gaseous SrBr⁻, singlet, anion of: strontium monobromide / ωB97X-D3(BJ) / Sr-Br distance: 2.797 Å